crystal & space group & system & functional & result \\
\hline
cubic Te & Pm$\bar{3}$m & +2% (001) biaxial strain, out-of-plane dimension fixed & WC & D(E) averaged from about 0.2 eV below to about 0.2 eV above E$_F$ 0.571 states/eV per atom; mean Fermi velocity ⟨v$_F$⟩ 15.37 10⁵ m/s \\
monoclinic Ta$_4$Ti$_2$N$_3$ & C2/m & - & DFT (r2SCAN) & D(E) averaged from about 0.2 eV below to about 0.2 eV above E$_F$ 0.288 states/eV per atom \\
tetragonal CuPbBi$_2$ & P4/mmm & - & DFT (PBEsol) & D(E) averaged from about 0.2 eV below to about 0.2 eV above E$_F$ 0.477 states/eV per atom; mean Fermi velocity ⟨v$_F$⟩ 9.361 10⁵ m/s \\
Ag6SnSb & Pmm2 & - & DFT (LDA) & D(E) averaged from about 0.2 eV below to about 0.2 eV above E$_F$ 0.258 states/eV per atom \\
hexagonal CaIn$_2$ & P6$_3$/mmc & - & DFT (LDA) & D(E) averaged from about 0.2 eV below to about 0.2 eV above E$_F$ 0.174 states/eV per atom \\
Zr3N2 & R-3c & -1.5% biaxial strain in the (10-10) plane & RPBE & D(E) averaged from about 0.2 eV below to about 0.2 eV above E$_F$ 0.412 states/eV per atom \\
orthorhombic Ru$_2$Rh & Immm & - & DFT (PBE) & D(E) averaged from about 0.2 eV below to about 0.2 eV above E$_F$ 1.121 states/eV per atom; mean Fermi velocity ⟨v$_F$⟩ 4.728 10⁵ m/s; intraband plasma frequency ω$_p$ (isotropic average) 8.041 eV; ⟨ρλ⟩ (orientational average) 4.773 10⁻¹⁶ Ω m² \\
rhombohedral InAlTe$_2$ & R$\bar{3}$m & - & DFT (PBE) & D(E) averaged from about 0.2 eV below to about 0.2 eV above E$_F$ 0.182 states/eV per atom; mean Fermi velocity ⟨v$_F$⟩ 6.835 10⁵ m/s \\